Task: estimate the ωB97M-V//r²SCAN+rVV10 with a CCSD(T) cluster correction result for the etch step (*O)3Si(OH) + HF(g) + HF(g) → (*O)3SiF + HF(g) + H2O(g) (HF replacing OH, with a second HF as the proton's relay) on a-SiO2 with 4.1 OH/nm² (1.45 nm² cell, Si site starting with 1.59, 1.61, 1.64 and 1.65 Å bonds to O) (remark: r2SCAN+rVV10 missed its lab check on barriers; one patch of a glass that a learned potential made; one site of one small amorphous model; the surface is metastable, as it has a lower form).
Answer: intrinsic barrier from the adsorbed state 1.38 eV, relative energy of the transition state, with the separated reactants as zero 0.14 eV, reverse activation barrier relative to the adsorbed products 1.06 eV and overall barrier including desorption (largest rise from any state to a later one) 1.38 eV